ωB97X-D3(BJ) gives the protonolysis reaction RhCl3 + (CH3)2NNH2 → Rh(CH3N(CH3)NH)Cl2 + HCl in the gas phase (remark: a ground state's spin is unsure) a change in entropy from reactants to products at 298 K and 1 bar of -36.8 J/(mol K) and a ΔZPVE from reactants to products of -7.4 kJ/mol.